First-principles data

Crystal & Space group & Case & Theory & Remark & Relative energy ΔE with respect to the preferred site in the middle of the terrace [eV] \\
\hline
ruthenium aluminide & Pm-3m, #221 & atomic O adsorbate on the (110)-oriented surface, bulk-terminated stepped (5 4 -1) surface with steps along [1-11] and 10.9 Å wide terraces, O adsorbed at the terrace centre at one atom per 10.3 Å of step, bonded to 2 Al and 2 Ru of the terrace & GGA-PBEsol & not checked against measurements; on a coarse k-mesh; may be a saddle & 0.16 \\